GeTe (R3m), polar rhombohedral structure, in compression along [0001], other stresses relaxed by r2SCAN (remark: past the first instability in r2SCAN) -> distance between the Ge-Te neighbours that the load stretches most (at 8% compressive strain) 2.849 Å, distance between the Ge-Te neighbours that the load stretches most (at 10% compressive strain) 2.861 Å, distance between the Ge-Te neighbours that the load stretches most (at 12% compressive strain) 2.878 Å, distance between the Ge-Te neighbours that the load stretches most (at 14% compressive strain) 2.920 Å, distance between the Ge-Te neighbours that the load stretches most (at 16% compressive strain) 2.949 Å, distance between the Ge-Te neighbours that the load stretches most (at 18% compressive strain) 2.955 Å